Computed values

Ag<sub>2</sub>HgGeS<sub>4</sub> (Pc, No. 7)
functional: DD-r2SCANH with spin-orbit coupling
calculated band gap E<sub>g</sub>: 1.67 eV